| compound | symmetry | functional | remark | reciprocal of the direction-averaged inverse hole effective mass [m_0] |
|---|---|---|---|---|
| Ba₂Bi₂O₂Te₂S | C2/m, #12 | LDA | doubtful | 0.409 |